| formula | case | method | remark | computed average majority-spin Ta d-level energy in the gap above the valence-band edge [eV] | computed lower band edge of the majority-channel Ta d gap level with respect to the VBM [eV] | computed maximum energy of the majority-spin Ta d-derived gap states above the VBM [eV] | filling of the majority-spin tantalum d level in the gap [%] | percentage of the majority-spin Ta d level in the gap residing on Ta [%] |
|---|---|---|---|---|---|---|---|---|
| HfS2 (P-3m1) with Ta on 4.17% of the Hf sites (6.2×10²⁰ cm⁻³) | bulk layered crystal, periodic array of neutral dopants, at the undoped r2SCAN+rVV10 lattice, site symmetry -3m, no spin-orbit coupling | r²SCAN on r²SCAN+rVV10 geometries | not checked against measurements; another form is close in energy, and other methods may prefer it; its carriers are neither clearly free nor bound | 1.31 | 1.08 | 1.51 | 53 | 40 |